Simulation summary

Q: What does r²SCAN+rVV10 give for orthorhombic CsCuPuS3 (space group Cmcm)?
A: The site-projected magnetic moment of Cu is -0.11 Bohr magnetons and the site-projected magnetic moment of Pu is 4.10 Bohr magnetons.